DFT results

According to optB86b-vdW on r²SCAN geometries, Rh solute in MoP (space group P-6m2) (rich limits set by the pure elements or spontaneous vacancies, ignoring other compounds) (remark: the same calculation in r2SCAN missed its lab check; this route is in doubt) has a Q (V_P mechanism, equilibrium, Mo-rich, from the most stable site) of 4.25 eV and a P-rich equilibrium activation enthalpy of diffusion via V_P, with its most stable site as the zero of energy of 8.36 eV.